[r2SCAN+rVV10] H-free amorphous silicon oxycarbide with 9 at.% C (Si42C10O64 model), reaction Si-C + HCl → Si-Cl + H-C of one molecule with one Si-C bond, single typical site, bond length 1.89 Å, target Si coordination: 3 O and 1 C, leaving C coordination: 4 Si, angles to the bond at C: 107°, 114°, 117° (remark: this method missed its lab check on reaction energies; the glass is a bond-switching model): ΔE_rxn (vs. free molecule + empty glass, negative = favourable) = 1.78 eV
[r2SCAN+rVV10//rev-vdW-DF2] cyclo[C(CH3)CH2CH2CH2CH2]* → cyclo[C(CH3)CH2CH2CH2CH]* + H* on Rh(100) (remark: not checked against measurements): ΔEr (each adsorbed species calculated separately) = -0.65 eV
[rev-vdW-DF2//r2SCAN+rVV10] (101)-oriented alpha-cristobalite SiO2 with a silanol number of 4.9 OH/nm2 (all single silanols), reaction Mg-O-H* + ZnEt2 → Mg-O-ZnEt* + C2H6 (next cycle's ligand exchange; following O-H* + MgCp2 → O-Mg(C5H5)* + CpH and then O-Mg(C5H5)* + H2O → O-Mg(OH)* + CpH; the grafted Mg is bonded to two O and one OH of the surface), 1.63 nm² surface cell (remark: not checked against measurements; other bonds change too; the starting surface has a lower form): final-state energy with the by-product desorbed, referenced to the isolated reactants = -2.07 eV, reaction energy ΔE from non-interacting reactants to adsorbed products, desorption not included = -2.17 eV, energy required to desorb the gaseous product = 0.10 eV
[rev-vdW-DF2//r2SCAN+rVV10] bare p(2×2) reconstruction of Ge(100), dimers buckled, reaction Ti(NMe2)4 → Ti(NMe2)3* + NMe2* (dissociative adsorption), surface cell area 1.28 nm² (remark: not checked against measurements): E_rxn (product vs. separated reactants) = -1.44 eV, energy of the product at the best site found, relative to the separated reactants = -1.78 eV
[optB88-vdW//rev-vdW-DF2] the reaction Ti(C6H6)2* → Ti(C6H6)* + C6H6* on Si/Ti-terminated C54-TiSi2(131) (axes a < b < c) (remark: this method puts whole depositions too far uphill): ΔEr (each adsorbed species calculated separately) = -1.97 eV
[r2SCAN+rVV10//rev-vdW-DF2] the reaction NiH(tmeda)Cl* → Ni(tmeda)Cl* + H* on Al-terminated Ni2Al3(10-11), tmeda: tetramethylethylenediamine (remark: this method puts whole depositions too far uphill): ΔEr (each adsorbed species calculated separately) = 0.06 eV
[PBE0-D3(BJ) on r2SCAN+rVV10 geometries] amorphous As2Se3, reaction As-Se + HCl → As-Cl + H-Se of one molecule with one As-Se bond, at one 2.41 Å bond picked as typical, with the attacked As bonded to 3 Se, and the leaving Se to 2 As at an angle of 93° to the bond (remark: the same calculation in r2SCAN+rVV10 missed its lab check on reaction energies; a learned potential made the glass): ΔE_rxn (vs. free molecule + empty glass, negative = favourable) = 0.30 eV
[rev-vdW-DF2] the reaction CH3CH2I* → C2H5* + I* on Ru(0001) precovered with 1.9 (EtCp) per nm², 1.59 nm² cell (remark: not checked against measurements): ΔEr (each adsorbed species calculated separately) = -1.32 eV